Calculations on a neutral P interstitial in ZrCuSiP (space group P4/nmm) (32-atom cell) with DFT-r2SCAN yield a N(E) within ~0.4 eV of EF of 0.291 states/eV per atom. With DFT-PBE, we obtain for a neutral Sb interstitial in AuCuSb (space group Pmm2) (24-atom cell) a N(E) within ~0.4 eV of EF of 0.338 states/eV per atom. With DFT-PBEsol, we obtain for L12 MnNi3 a N(E) within ~0.4 eV of EF of 1.062 states/eV per atom, a spin polarization near the Fermi level of 4.97 % and a max. atomic spin moment ms of 3.202 μ_B. Experiment gives it an ordered moment of 3.2 μB (for Mn, ordered alloy). Calculations on tetragonal MgMnN2 (space group I-42d, no. 122) with DFT-PBE (remark: doubtful) yield a N(E) within ~0.4 eV of EF of 0.612 states/eV per atom. With DFT (LDA), we obtain for a neutral Ti self-interstitial in tetragonal TiSb2 (space group I4/mcm, no. 140) (calculated in a cell of 24 atoms) a N(E) within ~0.4 eV of EF of 0.616 states/eV per atom. With PBE+D3(BJ), we obtain for substitutional Sb on the Se site (site 2 of 4) in trigonal NbSeTe (space group P3m1, no. 156) (8.33% Sb-doped) a N(E) within ~0.4 eV of EF of 0.766 states/eV per atom. With DFT-PBEsol, we obtain for substitutional Ni on the Cu site in tetragonal Cu2TlTe2 (space group I4/mmm, no. 139) (10% Ni-doped) a N(E) within ~0.4 eV of EF of 0.366 states/eV per atom. With WC, we obtain for substitutional Pb on the As site in tetragonal YCuAsP (space group P4/nmm, no. 129) (25% Pb-doped) (remark: doubtful) a N(E) within ~0.4 eV of EF of 0.255 states/eV per atom. Calculations on rhombohedral HfSn3Se8 (space group R-3m, no. 166) with DFT-PBE (remark: doubtful) yield a N(E) within ~0.4 eV of EF of 0.252 states/eV per atom. With DFT-PBEsol, we obtain for substitutional Co on the Pt site in geversite (PtSb2) (1 out of 8) a N(E) within ~0.4 eV of EF of 0.286 states/eV per atom. Calculations on rhombohedral Li4PdCdIn2 (space group R3m, no. 160) with DFT-PBE yield a N(E) within ~0.4 eV of EF of 0.341 states/eV per atom. Calculations on substitutional Si on the Ge site (site 1 of 3) in hexagonal TiFe6Ge6 (space group P6/mmm, no. 191) (16.7% Si-doped) with DFT-r2SCAN yield a N(E) within ~0.4 eV of EF of 0.470 states/eV per atom, a spin polarization near the Fermi level of -16.48 %, a cell spin magnetic moment of 14.17 μ_B and a max. atomic spin moment ms of 2.419 μ_B. With DFT-r2SCAN, we obtain for a neutral H-site vacancy in fluorite-type LuH2 (calculated in a cell of 24 atoms) a N(E) within ~0.4 eV of EF of 0.216 states/eV per atom. Calculations on neutral antisite Sn on the Ge sublattice (next to 4 Ge) in trigonal SnGe2 (space group P-3m1, no. 164) (calculated in a cell of 24 atoms) with DFT-PBEsol yield a N(E) within ~0.4 eV of EF of 0.076 states/eV per atom. With DFT-PBE, we obtain for hexagonal Mg3Au (space group P6_3/mmc, no. 194) a N(E) within ~0.4 eV of EF of 0.310 states/eV per atom. Calculations on substitutional Al on the Ga site in hexagonal LaPt3Ga2 (space group P6/mmm, no. 191) (25% Al-doped) with optB88-vdW (remark: doubtful) yield a N(E) within ~0.4 eV of EF of 0.499 states/eV per atom.